First-principles data

beta-antimony dioxide by HSE06+D3 => net moment 0.0 μB per atom
Be3 Ni5 Si4 (space group R3m) by r2SCAN meta-GGA => computed band gap 0.0 eV
D023 hafnium trialuminide by DFT (PBEsol) => density 6.43 g/cm³, states at Fermi level 0.29 per eV per atom [experimental value: density = 6.31 g/cm³ (X-ray)]
B2 Cr1 Mo1 (space group I4_1md) by DFT-LDA => reflectance at 58.4 nm by TDDFT 35.6 %, reflectance at 30.4 nm by TDDFT 1.2 %, depth of absorption at 58.4 nm by TDDFT 6.3 nm, depth of absorption at 30.4 nm by TDDFT 13.2 nm